{"formula": "MgRuCoSi (magnesium ruthenium cobalt silicide)", "sg": "F-43m", "case": "(110) slab, t_film = 6.2 Å", "xc": "PBEsol", "density of states N(E) averaged over approximately EF ± 0.2 eV [states/eV per atom]": 1.144}
{"formula": "Co-Zn-Ga compound Co3ZnGa2", "sg": "P4/mmm", "xc": "SevenNet-0 (machine-learned potential)", "GH [GPa]": 56.48, "Hill-averaged Young's modulus [GPa]": 153.2, "elastic tensor component C11 [GPa]": 209.1, "elastic tensor component C12 [GPa]": 165.3, "elastic tensor component C13 [GPa]": 162.2, "elastic tensor component C33 [GPa]": 206.4}
{"formula": "Hf-Mn-Rh compound Hf5MnRh4", "sg": "P4/mmm", "case": "(110) slab, t_film = 9.0 Å", "xc": "HSEsol", "net spin moment [Bohr magnetons per atom]": 0.28}
{"formula": "Mn-Pd compound MnPd8", "sg": "I4/mmm", "case": "(100) slab, t_film = 8.2 Å", "xc": "r2SCAN", "vacuum work function [eV]": 4.61}
{"formula": "Cd6Te4SSe", "sg": "Cm", "xc": "r2SCAN", "conduction-band effective mass [m₀]": 0.10}
{"formula": "La-Mn-Al compound LaMnAl3", "sg": "Pm-3m", "case": "neutral Al-on-La antisite (AlLa), 40-atom supercell, referenced to the pure elements", "xc": "r2SCAN+SOC", "formation energy [eV]": 3.71}
{"formula": "MgGa2Al2", "sg": "I4/mmm", "case": "(100) surface, 8.2 Å film", "xc": "PET-OMat-S (machine-learned potential)", "surface energy per unit area [J/m^2]": 0.74}
{"formula": "ordered RhAl0.125Ga0.875", "sg": "R3", "xc": "r2SCAN", "crystal density [g/cc]": 9.938, "mean nearest-neighbour (NN) spacing [Å]": 2.515, "a-axis lattice constant [Å]": 6.816, "lattice constant c [Å]": 16.68, "mean interatomic distance between aluminum and its 13 nearest neighbouring atoms [Å]": 2.759, "mean interatomic distance between gallium and its 13 nearest neighbouring atoms [Å]": 2.768}